First-principles data

We ran r2SCAN meta-GGA on an O atom (bonded to 1 In, 1 Ga and 1 Zn; 3.34 Å from the defect) at interstitial H (charge -1; as a hydroxyl; nearest metals Zn at 2.6 Å, In at 2.7 Å, Ga at 3.4 Å, Ga at 3.5 Å and Zn at 3.6 Å) in InGaZnO4 in a low-density amorphous state at 5.24 g/cm³ (remark: not checked against measurements; a learned potential made the glass; metals trap two of the electrons, and in HSE06 such forms are almost never as stable as charge +1; includes a lasting rearrangement of the glass; without the cell's charged background, about 0.2 eV higher per unit of positive charge; with the core hole its sign may differ) and found that its initial-state O 1s binding-energy shift (relative to its element's mean in the defect-free film) is -0.14 eV and its initial-state O 1s binding-energy shift (relative to the same atom without the defect) is -0.01 eV.
We ran transition-state theory with Eckart tunneling on ωB97M-V//ωB97X-D3(BJ) on the gas-phase protolysis Hf(N(CH3)2)3Cp + CH3OH → Hf(N(CH3)2)2(CH3O)Cp + HN(CH3)2 (remark: this method missed its lab check on rates; a lower saddle may exist; overstated, as the saddle lies below the reactants) and found that its log10 of the reaction probability per collision (100 °C, high-pressure limit) is -3.6, its log10 of the reaction probability per collision (200 °C, high-pressure limit) is -4.2, its log10 of the reaction probability per collision (300 °C, high-pressure limit) is -4.6 and its log10 of the reaction probability per collision (400 °C, high-pressure limit) is -4.8.
We ran HSE06 hybrid DFT on the vacancy-Be pair (V_Ga–Be_Ga) in beta-gallium oxide (charge -1, spin 1/2, on the Ga site with 4 O at a mean 1.84 Å and the Ga site with 6 O at a mean 2.00 Å, about C1 symmetry, nucleus: Ga with 4 O at 1.81 to 1.85 Å, 4.07 Å from the atom with the most spin) (remark: this charge is never the stable one; the ground state is unsure; the isotropic part lacks core polarization) and found that its principal ⁶⁹Ga hyperfine value (smallest in size) is 3.51 MHz, its principal ⁶⁹Ga hyperfine value (middle in size) is 3.86 MHz and its principal ⁶⁹Ga hyperfine value (largest in size) is 6.24 MHz.
When the Si self-interstitial (Si_i) in MoSi2 (molybdenum disilicide) (space group I4/mmm, #139) is calculated with RPBE + transition-state theory with r2SCAN vibrations (remark: the same calculation in r2SCAN missed its lab check on diffusion in compounds), the log10 of the defect's own diffusion coefficient in cm²/s at 300 °C (in the basal plane) is -5.4.
We ran r2SCAN meta-GGA on an H atom (of a hydroxyl; nearest O at 0.970 and 1.99 Å; its O has Zn at 1.96 Å (which has 4 O), Zn at 2.13 Å (5 O)) at interstitial H (charge -1; as a hydroxyl; nearest metals Zn at 2.3 Å, Zn at 2.4 Å, Ga at 2.5 Å, Ga at 2.6 Å and Zn at 2.7 Å) in amorphous In-Ga-Zn oxide (In:Ga:Zn = 2:3:1) (remark: such values missed their lab check, which had only other elements; a learned potential made the glass; metals trap two of the electrons, and in HSE06 such forms are almost never as stable as charge +1) and found that its quadrupole coupling C_Q of ²H is 0.282 MHz and its field-gradient asymmetry η is 0.05.
When tetragonal (P42/nmc) Hf0.5Zr0.5O2:K with K at a cation-site fraction of 6.25% and compensating V_O at an O-site fraction of 4.69% (0 GPa, Hf15Zr15K2O61 quasirandom supercell, single configuration) is calculated with DFT-LDA (remark: not checked against measurements; the tetragonal cell is distorted, and is tetragonal only on average), the mean optical permittivity is 5.15.
When the band of the rock of NH2 bonded to Si (the lower in wavenumber of 2 such; one mode per cell) at the reacting site after the step N-H* + HfI4 → N-HfI3* + HI on β-Si3N4(0001) covered with NH2 (6.0 nm⁻²) and NH (6.0 nm⁻²) (1.5 nm² per periodic cell) is calculated with rev-vdW-DF2 (remark: not checked against measurements; the product may have lower forms), the infrared intensity (per cell, field normal to the surface) is 4.3 km/mol.
We ran ωB97M-V/C-PCM//B3LYP-D4 on the cleavage of the Si–H bond in SiH(SiH3)F-H (Si cluster model) by aqueous OH⁻ (3 added explicit waters, c(etchant) = 1 mol/L, along the associative path) (remark: this method missed its lab check) and found that its Gibbs energy of the first intermediate relative to the separated reactants (adduct, 25 °C) is -26.1 kJ/mol, its Gibbs energy of the second intermediate relative to the separated reactants (with the bond broken and a new group on the center, 25 °C) is 12.6 kJ/mol and its Gibbs energy of the product complex relative to the separated reactants (25 °C) is -101.0 kJ/mol.